B2 AlPt (Pm-3m) / SevenNet-l3i5 (machine-learned potential) / volume: 14.8 Å³ per atom
HfTi7Si8 (Cm) / DFT (LDA) / volume: 14.5 Å³ per atom
WPbLi2O6 (P4/m) / r²SCAN+rVV10 / volume: 11.9 Å³ per atom
CoKAsO4 (R-3) / PBE+U / volume: 15.6 Å³ per atom